{"compound": "InAl3As3P", "space_group": "Pm, #6", "method": "r2SCAN", "avg. NN distance at the P site (4 neighbors) [Å]": 2.423}
{"compound": "Ga2Al3P5", "space_group": "C2, #5", "method": "r2SCAN", "avg. NN distance at the P site (4 neighbors) [Å]": 2.366}
{"compound": "Ga3In2P4Sb", "space_group": "Cm, #8", "method": "r2SCAN", "avg. NN distance at the P site (4 neighbors) [Å]": 2.454}
{"compound": "InGaP2", "space_group": "Cm", "method": "r2SCAN", "avg. NN distance at the P site (4 neighbors) [Å]": 2.462}
{"compound": "Ga3AlSbP3", "space_group": "Pm", "method": "r2SCAN", "avg. NN distance at the P site (4 neighbors) [Å]": 2.395}